Computed values

hafnon (HfSiO$_4$), (1 1 0) facet, 7.0 Å thick film; HSE06@PBE; electron affinity 3.1 eV
In$_2$TeSe in R3m, no. 160, isolated sheet, layer count 2; r2SCAN+D3(BJ) (remark: doubtful); electron affinity 4.1 eV